We ran HSE06 hybrid DFT on a neutral copper interstitial in ordered Rb$_{0.5}$K$_{2.5}$As (P3m1, no. 156) (supercell of 24 atoms) and found that its computed largest gap near E$_F$ is 0.347 eV and its computed E$_{LUMO}$ − E$_{HOMO}$ is 0.000 eV.